Computed values

- the reaction SiIOC(CH3)(CHC(CH3)(O))* → SiOC(CH3)(CHC(CH3)(O))* + I* on Co/Si-terminated CoSi(100): rev-vdW-DF2 transition-state Si–I bond length for the bond being broken 6.05 Å, magnitude of the imaginary vibrational wavenumber at the saddle point, slab kept rigid 41 cm-1, total net Bader charge of the adsorbed species in the TS geometry -0.90 e, ZPE correction to E$_a$,fwd -0.01 eV